Calculated properties

Compound & Symmetry & Case & Method & Remark & Result \\
\hline
Ge$_{3}$Rh$_{5}$ & - & (100)-cut slab, thickness ~14 Å, Pd replacing the outermost Rh atoms & optPBE-vdW & - & work function 4.64 eV \\
Pd2CuSn & P4/mmm & neutral Cu-on-Sn antisite, 32-atom cell & r2SCAN+rVV10 & doubtful: the average over energy may be far from the value at the Fermi level itself, and can even change the other way & density of electronic states g(E) within roughly 0.4 eV on either side of the Fermi level 0.320 states/eV per atom \\
BaGa$_{3}$ & - & (10-11)-cut slab, thickness ~7 Å, Sn replacing the outermost Ga atoms & DFT-PBEsol & - & computed band gap 0.00 eV \\
Cd$_{3}$SSe$_{2}$ & P6$_{3}$mc, No. 186 & (10-10) slab, film 3.7 angstroms in thickness & hybrid DFT (HSE06) & - & surface energy γ 0.24 J/m^2 \\
Ag$_{7}$Au$_{3}$ & P-1, No. 2 & In incorporated on the Au sublattice (next to 10 Ag and 2 Au), substitution level 1/9 & DFT-PBEsol & doubtful & substitution energy -0.13 eV \\
In$_{3}$La$_{12}$Mg & P4/mmm, No. 123 & - & DFT-PBEsol & - & compression modulus 40 GPa \\
B$_{6}$TaW$_{2}$ & R-3m, No. 166 & - & hybrid DFT (HSE06) & - & computed band gap 0.00 eV \\
BrClPb & Pnma, No. 62 & Sn incorporated on the Pb sublattice, substitution level 1/8 & EV93 & - & computed largest spacing between adjacent energy levels near the Fermi level 3.516 eV; computed energy gap between occupied and unoccupied states 3.516 eV \\